Calculated properties

With MS2, we obtain for triclinic TlInAs2P4Se12 (P1) (remark: doubtful: it includes the strain energy of another functional's geometry) an E_f of -0.12 eV atom⁻¹.
With r2SCAN-L, we obtain for cubic MgYPt2 (Fm-3m) (remark: doubtful: it includes the strain energy of another functional's geometry) an E_f of -1.03 eV atom⁻¹.
Calculations on tetragonal La2AsTe (P4/mmm) with DFT-r2SCAN yield an E_f of -1.84 eV atom⁻¹.
With DFT-r2SCAN, we obtain for Fe4AsPO11 (P1) (remark: not the ground state) an E_f of -1.72 eV atom⁻¹.